DFT results

[r²SCAN] ZrTiSi in P4/nmm: mass per unit volume = 5.254 g/cm³, average distance from each atom to its closest neighbor = 2.711 Å, a-axis lattice constant = 3.795 Å, lattice parameter c = 7.338 Å, closest interatomic contact involving titanium = 2.676 Å
[r²SCAN] Mg2Be4SeS5 in P1, #1: mass per unit volume = 2.581 g/cm³, average distance from each atom to its closest neighbor = 2.171 Å, a-axis lattice constant = 6.279 Å, unit-cell edge length b = 6.299 Å, lattice parameter c = 6.377 Å, average distance between Se and its 2 nearest neighbours = 2.241 Å
[HSE06] LiVCoAl in F-43m, #216, (001) in-plane biaxial strain of -1.2%: mass per unit volume = 5.268 g/cm³, average distance from each atom to its closest neighbor = 2.451 Å, shortest Co–neighbor distance in the first coordination shell = 2.451 Å, distance from Co to its farthest first-shell neighbor = 2.451 Å, strain along the (001) plane normal = 0.911 %
[r²SCAN] LiTiRhSn in F-43m: mass per unit volume = 7.473 g/cm³, average distance from each atom to its closest neighbor = 2.712 Å, a-axis lattice constant = 6.263 Å, average distance from the Sn site to its 8 nearest neighbors = 2.712 Å